DFT results

interstitial carbon near the interfaces of SiO₂ with the two polar faces of 4H-SiC (model 3), depth 4.9 Å in the amorphous SiO₂ from interface 1 with the Si-face (0001) 4H-SiC, bonds to 1 O and 1 Si when charged +2, to 1 O and 2 Si when charged -1 by HSE06 hybrid DFT (remark: one site in one model; includes a wider rearrangement of the stack; the defect moves or rebonds away from this site; not converged with the cell's size; its depth differs with its charge; this method missed its lab check) → E_t − E_v (+2/0), 4H-SiC 0.34 eV, +2/0 ionization level below the CBM of 4H-SiC 2.80 eV, thermodynamic charge-state transition energy (+2/0) measured from the valence band top of amorphous SiO₂ 3.00 eV, trap depth below the conduction band of amorphous SiO₂, +2/0 transition 4.48 eV